Calculated properties

Crystal, Space group, Theory, E_form [eV per atom]
Y₂La₃Si₅, Cmcm, r2SCAN meta-GGA, -0.84